First-principles data

When SrNa₂O₂ in #164 is calculated with hybrid DFT (HSE06), the calculated direct gap Eg,dir is 4.229 eV.